When GaAl4Sb5 [I-4] is calculated with PET-OMAD-S+D3(BJ) (machine-learned potential) (remark: without LO-TO splitting), the top zone-centre optical mode is 323 1/cm.

When the niobium titanium vanadium oxide NbTiV2O8 [Imm2] is calculated with MACE-MPA-0 (machine-learned potential) (remark: without LO-TO splitting), the top zone-centre optical mode is 728 1/cm.

When FeCuMn4O8 [F-43m] is calculated with PBEsol, the near-Fermi-level density of states (DOS, window half-width ≈ 0.4 eV) is 0.682 states/eV per atom, the degree of spin polarisation around EF is -3.98 % and the maximum atom-resolved spin moment is 3.099 μB.

When CaBi2Pb [P4/mmm] (on the lattice of LaBi2Pb) is calculated with BLYP, the near-Fermi-level density of states (DOS, window half-width ≈ 0.2 eV) is 0.638 states/eV per atom and the mean Fermi velocity ⟨vF⟩ is 6.229 10⁵ m/s.